Simulation summary

PBEsol predicts that Al2B2As3Sb (P1) has a volume of 19.1 A^3/atom.
LDA predicts that a (311)-oriented film of Sr (≈8 Å thick, Sr → Ca substitution at the outermost Sr sites) has an E_vac − E_F of 2.70 eV.